First-principles data

We ran MEAM (force field) on monoclinic PtNi3 [C2/m] (uniaxially strained by +2% along [010]) and found that its elastic strain energy is 3.144 meV per atom and its uniaxial stress σ (positive in tension) is 3.617 GPa.
We ran GGA-PBEsol on orthorhombic LaNiZn2 [Cmmm] (uniaxially strained by +1.2% along [010]) (remark: doubtful) and found that its elastic strain energy is 0.575 meV per atom.
When tetragonal Cd3SiO5 [P4/nmm] (under biaxial strain of +1% in the (001) plane) is calculated with MACE-MPA-0+D3(BJ) (machine-learned potential), the elastic strain energy is 0.963 meV per atom and the mean in-plane stress σ∥ (positive = tensile) is 1.151 GPa.
We ran PET-OMAD-S (machine-learned potential) on a 2D form of Ta4SeTe (uniaxial ΔL/L0 = +1.5% along the in-plane direction orthogonal to a shortest lattice vector) and found that its elastic strain energy is 2.232 meV per atom and its in-plane uniaxial stress (+ tensile, − compressive) is 2.478 N/m.
When Ca2SnO4 [Pbam] (+3.6% shear strain between [100] and [010]) is calculated with GGA-PBE, the elastic strain energy is 3.693 meV per atom and the shearing stress is 2.407 GPa.
We ran GFN1-xTB (tight binding) on InP ([110]–[001] shear strain: +1.2%) and found that its elastic strain energy is 0.400 meV per atom and its shearing stress is 0.404 GPa.
We ran GFN1-xTB (tight binding) on Ge15Si [P3m1] (+1.2% biaxial strain in the (0001) plane) and found that its elastic strain energy is 3.004 meV per atom and its mean in-plane stress σ∥ (positive = tensile) is 1.612 GPa.
When monoclinic TaVF [Cm] (biaxially strained by +3% in the (001) plane, cell otherwise fixed) is calculated with DFT-LDA (remark: doubtful), the elastic strain energy is 23.01 meV per atom.
We ran vdW-DF-cx on trigonal W4S5Te3 [P3m1] (uniaxially strained by +1% along [1-100]) and found that its elastic strain energy is 0.647 meV per atom and its uniaxial stress σ (positive in tension) is 1.378 GPa.
We ran GGA-PBE on tetragonal HfZrO4 [P-4m2] (+3% strain along the [110] axis, no transverse cell relaxation) and found that its elastic strain energy is 13.33 meV per atom and its uniaxial stress σ (positive in tension) is 12.51 GPa.
When rhombohedral In5PAs4 [R3m] ([11-20]–[1-100] shear strain: +1.12%) is calculated with PET-OMAD-S (machine-learned potential), the elastic strain energy is 0.337 meV per atom and the shearing stress is 0.337 GPa.
When trigonal AuAg2In [P3m1] (under biaxial strain of +2.4% in the (11-20) plane) is calculated with PET-OMat-S (machine-learned potential), the elastic strain energy is 3.491 meV per atom and the mean in-plane stress σ∥ (positive = tensile) is 1.195 GPa.
We ran PET-OMAD-S+D3(BJ) (machine-learned potential) on trigonal Mo2S3Se [P3m1] (under biaxial strain of +3% in the (0001) plane) and found that its elastic strain energy is 24.87 meV per atom and its mean in-plane stress σ∥ (positive = tensile) is 7.585 GPa.
We ran GGA-PBEsol on tetragonal SrHfO3 [P4/mbm] (under biaxial strain of -1.5% in the (110) plane) (remark: doubtful) and found that its elastic strain energy is 7.932 meV per atom.
We ran GGA-PBEsol on InGaSb2 [P3m1] (-3% uniaxial strain along [0001]) and found that its elastic strain energy is 7.849 meV per atom and its uniaxial stress σ (positive in tension) is -2.572 GPa.
When trigonal SnSSe [P-3m1] (under biaxial strain of -0.8% in the (0001) plane) is calculated with PBE+D3(BJ), the elastic strain energy is 1.278 meV per atom and the mean in-plane stress σ∥ (positive = tensile) is -1.074 GPa.
We ran PET-OMat-S (machine-learned potential) on Hf2Au [I4/mmm] (-1.5% uniaxial strain along [100]) and found that its elastic strain energy is 1.864 meV per atom and its uniaxial stress σ (positive in tension) is -1.948 GPa.
We ran GGA-PBEsol on triclinic Ge2SnSiO8 [P1] (under biaxial strain of -0.75% in the (001) plane) and found that its elastic strain energy is 0.321 meV per atom and its mean in-plane stress σ∥ (positive = tensile) is -0.388 GPa.
We ran PW91 on trigonal Nb6WC2N5 [P3m1] (under biaxial strain of +0.5% in the (0001) plane) (remark: doubtful: it includes the strain energy of another functional's geometry) and found that its elastic strain energy is -3.958 meV per atom.
We ran EAM (force field) on rhombohedral PdAu [R-3m] (under biaxial strain of +0.5% in the (0001) plane) and found that its elastic strain energy is 0.531 meV per atom and its mean in-plane stress σ∥ (positive = tensile) is 1.061 GPa.
We ran DFT-LDA on willemite-II Si3N4 (under biaxial strain of +1% in the (001) plane) and found that its elastic strain energy is 2.145 meV per atom and its mean in-plane stress σ∥ (positive = tensile) is 3.642 GPa.
When Ag2LiCl2Br [P3m1] (+1.5% biaxial strain in the (0001) plane) is calculated with PET-MAD-S 1.6+D3(BJ) (machine-learned potential), the elastic strain energy is 1.245 meV per atom and the mean in-plane stress σ∥ (positive = tensile) is 0.628 GPa.
When a sheet of ZrAsBr (+2% biaxial strain in its plane) is calculated with GGA-PBEsol, the elastic strain energy is 6.361 meV per atom and the mean in-plane stress (σxx + σyy)/2 (negative in compression) is 1.221 N/m.
We ran SevenNet-0 (machine-learned potential) on monoclinic CoFe [C2/m] (uniaxially strained by +3% along [010]) and found that its elastic strain energy is 4.044 meV per atom and its uniaxial stress σ (positive in tension) is 4.424 GPa.
When orthorhombic Al3P2As [Imm2] (uniaxially strained by -2.25% along [001]) is calculated with GFN1-xTB (tight binding), the elastic strain energy is 2.053 meV per atom and the uniaxial stress σ (positive in tension) is -1.311 GPa.
When rhombohedral AlInO3 [R-3c] (under biaxial strain of -1% in the (0001) plane) is calculated with MACE-MPA-0 (machine-learned potential), the elastic strain energy is 3.094 meV per atom and the mean in-plane stress σ∥ (positive = tensile) is -4.908 GPa.
We ran PET-OMat-S (machine-learned potential) on hexagonal MnS [P6_3/mmc] (uniaxially strained by -2.4% along [11-20]) and found that its elastic strain energy is 2.443 meV per atom and its uniaxial stress σ (positive in tension) is -2.419 GPa.
We ran GGA-PBEsol on orthorhombic Ca3ZnF8 [Cmmm] (biaxially strained by -3.6% in the (100) plane, cell otherwise fixed) and found that its elastic strain energy is 28.51 meV per atom and its mean in-plane stress σ∥ (positive = tensile) is -8.981 GPa.
We ran GFN1-xTB (tight binding) on hexagonal GaP (uniaxially strained by +1% along [1-100]) and found that its elastic strain energy is 0.719 meV per atom and its uniaxial stress σ (positive in tension) is 1.036 GPa.
We ran PET-OMat-S (machine-learned potential) on Pt2Pd3RuSi3 [Pm] (-2.25% uniaxial strain along [100], other dimensions held) and found that its elastic strain energy is 6.527 meV per atom and its uniaxial stress σ (positive in tension) is -6.443 GPa.
When tetragonal PbTiO3 [P4mm] (+3% uniaxial strain along [110]) is calculated with MACE-MPA-0 (machine-learned potential), the elastic strain energy is 6.865 meV per atom and the uniaxial stress σ (positive in tension) is 5.000 GPa.
When HfNiGe [F-43m] (-1% biaxial strain in the (001) plane) is calculated with GGA-PBE, the elastic strain energy is 3.029 meV per atom and the mean in-plane stress σ∥ (positive = tensile) is -2.811 GPa.